DFT results

formula & symmetry & functional & remark & enthalpy of mixing ΔH$_{mix}$ from the Imm2 end members SnSi$_{2}$Ge$_{3}$ and PbSi$_{2}$Ge$_{3}$ [meV per atom] \\
\hline
PbSnSi$_{4}$Ge$_{6}$ & Cm & LDA & doubtful: it includes the strain energy of another functional's geometry & 1.094 \\